- Ti2TaN3 (Immm): r²SCAN shear elastic modulus 184.4 GPa, Young's modulus 462 GPa
- FeO (I41/acd): r2SCAN+U crystallographic density Dx 4.96 g/cm³, E_hull (compound itself excluded from the hull) 63 meV/atom; vs lab value: FeO (wüstite, NaCl type, Fm-3m): density 5.7 g/cm³ (iron-deficient Fe1-xO)
- YNbO4 (P2/c): r²SCAN shear elastic modulus 69.9 GPa, Young's modulus 183 GPa
- Sr2CoN2 (I4/mmm): r²SCAN calculated minimum direct band gap 0.78 eV
- Sr4Ag2C6Se5 (P321): r2SCAN+rVV10 K0 68 GPa
- Be3HCl5 (Cc): r2SCAN+rVV10 crystallographic density Dx 1.89 g/cm³, E_hull (compound itself excluded from the hull) 17 meV/atom, cohesive energy 3.71 eV per atom
- PTeO3F3 (P41): DD-r2SCANH with spin-orbit coupling calculated Eg 8.82 eV
- Sn4Ge2SbAs3 (P3m1): r²SCAN V/N 29.9 Å³/atom